Calculated properties

Calculations on orthorhombic Au2BaS4Sn (C222_1) (temperature: 300 K) with r2SCAN+rVV10 yield a lattice thermal conductivity κL in the a direction of 1.9 W/mK, a phonon thermal conductivity along b of 0.83 W/mK and a lattice thermal conductivity along the c axis of 0.91 W/mK.
With r2SCAN, we obtain for monoclinic RhSnTe (P2_1/c) (temperature: 300 K) a lattice thermal conductivity κL in the a direction of 11 W/mK, a phonon thermal conductivity along b of 12 W/mK and a lattice thermal conductivity along the c axis of 11 W/mK.
Calculations on monoclinic CaTe4Y2 (P2/m) (temperature: 600 K) with r2SCAN+rVV10 yield a lattice thermal conductivity κL of 1.8 W/mK, an isotope-pure lattice thermal conductivity (LTC) of 1.8 W/mK, a lattice thermal conductivity κL for 100 nm grains of 1.4 W/mK, a phonon thermal diffusivity of 1.5 mm²/s, a CV of 1.20 MJ/(m³ K) and a heat-capacity-weighted phonon–phonon linewidth in per cent of frequency of 2.8.
Calculations on Nb5Ge3 (I4/mcm) (at 600 K) with r2SCAN (remark: metallic, and in good metals electrons carry most of the heat; by r2SCAN, their part is 21 W/(m K) at 300 K; the lattice part leaves out scattering by electrons, so may be too high) yield a lattice thermal conductivity κL of 6.1 W/mK, an isotope-pure lattice thermal conductivity (LTC) of 6.2 W/mK, a lattice thermal conductivity κL for 100 nm grains of 4.6 W/mK, a phonon thermal diffusivity of 2.5 mm²/s, a CV of 2.42 MJ/(m³ K) and a heat-capacity-weighted phonon–phonon linewidth in per cent of frequency of 0.72.
Calculations on tetragonal B2S2Se (I4_1md) (temperature: 300 K) with r2SCAN yield a lattice thermal conductivity κL in the a direction of 16 W/mK, a phonon thermal conductivity along b of 16 W/mK and a lattice thermal conductivity along the c axis of 17 W/mK.
Calculations on rhombohedral BiGd6O12 (R-3) (temperature: 600 K) with r2SCAN (remark: metallic, and in good metals electrons carry most of the heat; the lattice part leaves out scattering by electrons, so may be too high) yield a lattice thermal conductivity κL of 2.9 W/mK, an isotope-pure lattice thermal conductivity (LTC) of 2.9 W/mK, a lattice thermal conductivity κL for 100 nm grains of 2.3 W/mK, a phonon thermal diffusivity of 1.1 mm²/s, a CV of 2.73 MJ/(m³ K) and a heat-capacity-weighted phonon–phonon linewidth in per cent of frequency of 4.5.
With r2SCAN, we obtain for monoclinic BaCu2F8 (C2) (temperature: 300 K) a lattice thermal conductivity κL in the a direction of 0.82 W/mK, a phonon thermal conductivity along b of 0.64 W/mK and a lattice thermal conductivity along the c axis of 0.77 W/mK.
With r2SCAN+rVV10, we obtain for Ba2LaAlS5 (Cmc21) (at 600 K) a lattice thermal conductivity κL in the a direction of 1.9 W/mK, a phonon thermal conductivity along b of 0.69 W/mK and a lattice thermal conductivity along the c axis of 0.86 W/mK.